| crystal | space group | system | theory | result |
|---|---|---|---|---|
| CrH16C8O2Br2 | P-1 | - | HSE06 | computed minimum vertical gap between the valence and conduction bands 3.47 eV |
| SrNiRu2O8 | C2/m | - | HSE06 | largest sphere-integrated Ni moment magnitude 1.63 Bohr magnetons; largest sphere-integrated Ru moment magnitude 0.78 Bohr magnetons; largest sphere-integrated O moment magnitude 0.21 Bohr magnetons |
| CsMg4Mn6O15 | Im-3m | - | r²SCAN+U | number of electrons in occupied 5p states per Cs atom 5.9; occupied Cs 5p band centre relative to E_F -7.65 eV; number of electrons in occupied 3d states per Mn atom 4.9; occupied Mn 3d band centre relative to E_F -4.76 eV; number of electrons in occupied 2p states per O atom 5.1; occupied O 2p band centre relative to E_F -4.12 eV |
| CsKTlBi | F-43m | - | HSE06 | computed energy gap 0.15 eV |
| Ni2Rh5Ir2 | P-1 | 193Ir Mössbauer spectrum | r²SCAN | δ(Ir) relative to metallic Ir 0.77 mm/s |
| CsLiCoBr4 | P2_1/m | - | r²SCAN+U+rVV10 | effective electron mass m*_e (∥ [101]) 15 m0; electron effective mass along [010] 27 m0 |
| K2VF5·H2O | C2/c | - | r²SCAN+U | crystallographic density D_x 2.69 g/cc |
| La2Rh3GaSi4 | P-4m2 | - | r²SCAN | lightness (L*) 74; CIE a* 4; CIELAB yellow-blue coordinate b* 3; CIE 1976 a,b chroma 5 |
| La6SnTe5 | C2/m | - | r²SCAN+rVV10 | N_5d(E_F) of La in states/(eV·La atom) 0.76; N_4f(E_F) of La in states/(eV·La atom) 0.16; N_5s(E_F) of Sn in states/(eV·Sn atom) 0.003; N_5p(E_F) of Sn in states/(eV·Sn atom) 0.15; N_5s(E_F) of Te in states/(eV·Te atom) 0.003; N_5p(E_F) of Te in states/(eV·Te atom) 0.064 |
| TlBiMgBr6 | P-31c | - | r²SCAN+rVV10 | CBM effective mass 0.91 m0 |
| SrCaCoO4 | P-1 | - | r²SCAN+U shifted to the HSE06 gap | direct-transition absorption onset at α = 1 × 10⁴ cm⁻¹ 3.20 eV; computed optical absorption onset relative to E_g 0.07 eV; direct-transition absorption onset at α = 10 × 10⁴ cm⁻¹ 3.63 eV; direct contribution to the absorption coefficient at 589 nm 0.00 per μm; ideal solar conversion efficiency of a 0.5 micron thick PV cell without phonon-assisted absorption 2.7 % |
| Sc3PS2 | Immm | - | r²SCAN | heat of formation -2.02 eV per atom |
| FrYbTe2 | R-3m | - | HSE06 | computed minimum vertical gap between the valence and conduction bands 0.81 eV |
| Y3Au2Zn3 | Cmcm | - | r²SCAN | lightness (L*) 82; CIE a* 0.00; CIELAB yellow-blue coordinate b* 15; CIE 1976 a,b chroma 16 |
| SrGaSbO5 | C2/c | - | r²SCAN + spin-orbit coupling | valence-band spin-splitting energy 0.00 meV; k-linear spin-splitting coefficient of the valence band 0.00 eV Å; conduction-band spin splitting 0.00 meV; spin-splitting strength α in the conduction band 0.00 eV Å |
| KTl2YF6 | P2_1/c | - | r²SCAN | electric field gradient V_zz at K -1.38 ×10²¹ V/m²; K quadrupolar asymmetry parameter η_Q 0.07; K quadrupolar coupling constant C_Q (absolute value) 2.01 MHz; highest K NQR frequency 1.01 MHz; electric field gradient V_zz at Tl -3.82 ×10²¹ V/m²; Tl quadrupolar asymmetry parameter η_Q 0.71 |